Calculated properties

We ran r2SCAN on Sn-119 Mossbauer data on Al4Li9Sn5 (P-3m1) and found that its average isomer shift relative to CaSnO3 or SnO2 is 2.01 mm/s.
When Sn-119 Mossbauer data on AgCaSn2Te4 (P2/m) is calculated with r2SCAN+rVV10, the average isomer shift relative to CaSnO3 or SnO2 is 3.29 mm/s.
When Sn-119 Mossbauer data on Ca3Ni2Sn7 (Cmmm) is calculated with r2SCAN, the average isomer shift relative to CaSnO3 or SnO2 is 2.16 mm/s.
When Sn-119 Mossbauer data on CoCuSc2Sn2 (P3m1) is calculated with r2SCAN, the average isomer shift relative to CaSnO3 or SnO2 is 1.61 mm/s.
We ran r2SCAN on Sn-119 Mossbauer data on Ni2Sn4Sr3 (C2/m) and found that its average isomer shift relative to CaSnO3 or SnO2 is 2.02 mm/s.
When Sn-119 Mossbauer data on Ag2Se6Sn3Y (C2/m) is calculated with r2SCAN+rVV10, the average isomer shift relative to CaSnO3 or SnO2 is 3.58 mm/s.
When the 119Sn Mössbauer spectrum of ErFe6Sn6 (Cmcm) is calculated with r2SCAN, the average isomer shift relative to CaSnO3 or SnO2 is 1.76 mm/s.
We ran r2SCAN on Sn-119 Mossbauer data on LaSn6Sr (R-3m) and found that its average isomer shift relative to CaSnO3 or SnO2 is 2.51 mm/s.
We ran r2SCAN on the 119Sn Mössbauer spectrum of AuSn3 (I4/mmm) and found that its average isomer shift relative to CaSnO3 or SnO2 is 2.47 mm/s.
We ran r2SCAN on Sn-119 Mossbauer data on IrMg2RuSn4 (Amm2) and found that its average isomer shift relative to CaSnO3 or SnO2 is 1.75 mm/s.
We ran r2SCAN+rVV10 on Sn-119 Mossbauer data on P2PdSn4 (P2/m) and found that its average isomer shift relative to CaSnO3 or SnO2 is 2.21 mm/s.
When Sn-119 Mossbauer data on InLa2Pd4Sn3 (P-4m2) is calculated with r2SCAN, the average isomer shift relative to CaSnO3 or SnO2 is 1.71 mm/s.
We ran r2SCAN on the 119Sn Mössbauer spectrum of BaSn3Ge (Cm) and found that its average isomer shift relative to CaSnO3 or SnO2 is 2.51 mm/s.
We ran r2SCAN on Sn-119 Mossbauer data on Co6LaSn4 (P-6m2) and found that its average isomer shift relative to CaSnO3 or SnO2 is 1.73 mm/s.
We ran r2SCAN on Sn-119 Mossbauer data on Au5SbSn4 (R-3m) and found that its average isomer shift relative to CaSnO3 or SnO2 is 2.40 mm/s.
We ran r2SCAN on Sn-119 Mossbauer data on CSnTaTi (P-6m2) and found that its average isomer shift relative to CaSnO3 or SnO2 is 1.95 mm/s.
We ran r2SCAN on Sn-119 Mossbauer data on O10P2Sn5 (P-1) and found that its average isomer shift relative to CaSnO3 or SnO2 is 3.10 mm/s.
When Sn-119 Mossbauer data on Ba3O12Sn4Sr (Pmmm) is calculated with r2SCAN, the average isomer shift relative to CaSnO3 or SnO2 is 0.00 mm/s.
We ran r2SCAN on the 119Sn Mössbauer spectrum of La2Ni4GaSn3 (P-4m2) and found that its average isomer shift relative to CaSnO3 or SnO2 is 1.71 mm/s.
We ran r2SCAN on the 119Sn Mössbauer spectrum of Y3Sn4 (Cmcm) and found that its average isomer shift relative to CaSnO3 or SnO2 is 2.04 mm/s.
We ran r2SCAN on Sn-119 Mossbauer data on ordered Hf0.5Zr0.5Sn2 (Amm2) and found that its average isomer shift relative to CaSnO3 or SnO2 is 1.97 mm/s.
We ran r2SCAN+rVV10 on the 119Sn Mössbauer spectrum of ZnSn4Sb5 (R3m) and found that its average isomer shift relative to CaSnO3 or SnO2 is 2.42 mm/s.
We ran r2SCAN on Sn-119 Mossbauer data on Ca2Cu4InSn3 (P-4m2) and found that its average isomer shift relative to CaSnO3 or SnO2 is 1.81 mm/s.
We ran r2SCAN on Sn-119 Mossbauer data on AlPd4Sn3Y2 (P-4m2) and found that its average isomer shift relative to CaSnO3 or SnO2 is 1.59 mm/s.